Computed values

Formula, Symmetry, Case, Method, Remark, Result
IrIn3, Pnma, "(110) surface, 5.5 Å film", HSE06, doubtful: it includes the strain energy of another functional's geometry, surface energy 0.90 J/m2
Ba₂O₆PbSc, "Fm3̄m, #225", -, r2SCAN, -, lattice constant a 8.451 Å
In₂NSc₆, "Fm3̄m, #225", "(111) slab, film 15.4 angstroms in thickness", LDA, doubtful: it includes the strain energy of another functional's geometry, surface energy 1.45 J/m2
In₆MgSn₂, "P3̄m1, #164", "(112̄0) slab, film 7.8 angstroms in thickness", r2SCAN, doubtful, density of states within about 0.2 eV of the Fermi level 0.323 states/eV per atom
Pt₅ScZn₄, "P4/mmm, #123", "(110) slab, film 6.1 angstroms in thickness", r2SCAN+SOC, -, computed band gap 0.00 eV
PbSe₂Sn, "P4/nmm, #129", "(101) slab, film 8.0 angstroms in thickness", HSE06, -, electron affinity 3.33 eV
BrRhTe, "P3m1, #156", "freestanding sheet, 1L nanosheet", r2SCAN+D3(BJ), -, cleavage energy 0.33 J/m2
C₆MoSi₂Ta₂W, "Cm, #8", -, HSE06, -, computed band gap 0.00 eV